Computed values

tetragonal USbS(100) surface [#129], slab thickness = 4.0 Å
functional: DFT-LDA
electronic density of states near the Fermi level (within about 0.2 eV): 2.666 states/eV per atom
near-E_F spin polarization: 83.34 %
highest spin magnetic moment among all atomic sites: 2.149 μB

SiTe2 [P21/c], sheet, 2 layers
functional: r²SCAN+rVV10
VBM depth below vacuum: 5.3 eV

Ba2CoReO6 [Fm-3m], Fe substituting for Co, 1 in 4
functional: TASK
remark: not the ground state
calculated energy gap between occupied and unoccupied states: 0.000 eV

tetragonal Cu2Ca3O4Cl2 [#139], P substitutional on O, 25% P-doped
functional: DFT (r2SCAN)
electronic density of states near the Fermi level (within about 0.4 eV): 0.319 states/eV per atom

Ca2Al2Se5 [P-3m1], neutral Ca vacancy, 36-atom cell, from the pure elements
functional: r²SCAN+D3(BJ)
ΔE_f: 6.7 eV

Ba4GeP [P4/mmm], C substituting for P, 1 in 4
functional: PET-MAD-S 1.6 (machine-learned potential)
energy of substitution: 4.6 eV

Pd3In [P63/mmc], (0001) surface, 15.9 Å film
functional: hybrid DFT (HSE06)
remark: doubtful
electronic density of states near the Fermi level (within about 0.2 eV): 0.276 states/eV per atom

tetragonal Ca-Rh-Ga compound CaRhGa3 [#107]
functional: PBEsol+DMFT
max. long-lived d moment (PM state): 0.028 μB
max. d-shell μ_inst: 1.114 μB
quasi-particle mass in units of the bare band mass: 1.032

rhombohedral Nb-V-Mo compound Nb2V3Mo2(0001) surface [#166], slab thickness = 12.5 Å
functional: SOGGA
electronic density of states near the Fermi level (within about 0.2 eV): 1.200 states/eV per atom

hexagonal Zr5Sn3Si (zirconium tin silicide) [#193], neutral Sn vacancy, 36 atoms/cell
functional: DFT (r2SCAN)
electronic density of states near the Fermi level (within about 0.4 eV): 0.623 states/eV per atom

tetragonal La-Au-Zn-In compound LaAuZn2In [#119], Pb substitutional on In, 1 in every 5 substituted
functional: DFT (r2SCAN)
energy of substitution: 0.3 eV

trigonal Sn5C3Ge2 [#156], neutral Ge vacancy (site 1 of 2), 30 atoms/cell
functional: LAK
electronic density of states near the Fermi level (within about 0.4 eV): 0.142 states/eV per atom